Computed values

## SiF3–SbH2 in aqueous solution, reactant, before attack at the bond written as a dash
ωB97M-V/SMD//B3LYP-D4 results
Wiberg bond order between the central Si and the leaving Sb: 0.98
IAO atomic charge at the Si centre: 1.63 e
partial charge on the leaving antimony from intrinsic atomic orbital analysis: 0.29 e
highest occupied MO energy: -9.623 eV
lowest virtual orbital energy ε_L (possibly a diffuse state): 0.764 eV

## the second transition state in the aqueous oxidation of the Si-Sb bond of SiH2(OH)-SbH2 (a cluster model of antimony-doped silicon) by peracetic acid, 3 further explicit waters, etchant at 1 mol/L, multistep oxidation; at this point: Sb-O forms, Si-Sb breaks, O-O breaks and 2 H transfers
ωB97M-V/SMD//B3LYP-D4 results
Wiberg bond order between the central Si and the leaving Sb: 0.77
IAO atomic charge at the Si centre: 0.95 e
partial charge on the leaving antimony from intrinsic atomic orbital analysis: 0.10 e